First-principles data

ZB GaAs, vanadium-for-gallium substitution, charge 0, spin 1, about Td symmetry, nucleus: As with 3 Ga at 2.45 to 2.46 Å and 1 V at 2.47 Å, 2.47 Å from the atom with the most spin, mean of 4 alike
functional: r2SCAN on HSE06 geometries
remark: the isotropic part lacks core polarization; in a test radical the isotropic part was over 25% off the all-electron value
isotropic ⁷⁵As hyperfine coupling a: -47.0 MHz
axial ⁷⁵As hyperfine coupling b (A∥ = a + 2b): -8.15 MHz